{"formula": "Si2ON2", "sg": "Cmc21", "case": "Al on Si's site", "xc": "r²SCAN", "Bader charge of the Al atom (defect charge -1) [e]": 2.55}
{"formula": "the aqueous cleavage of the Si-Si bond of SiH2(OH)-Si(SiH3)3 (a cluster model of silicon) by HF2⁻", "case": "3 further explicit waters, etchant at 1 mol/L, associative path", "xc": "ωB97M-V/C-PCM//B3LYP-D4", "remark": "this method missed its lab check; the change with temperature is unreliable", "log10 of the Eyring rate per bond in s⁻¹ (80 °C, 1 mol/L of etchant)": 3.8}